Calculated properties

amorphous phase of InGaZnO4 (3 K/ps quench), Ga atom (bonded to 5 O at 1.89 to 2.10 Å), melt-quench model no. 1, without defects by r2SCAN with semicore states (remark: such values missed their lab check; a learned potential made the glass) → ⁷¹Ga quadrupole coupling constant (C_Q) -12.3 MHz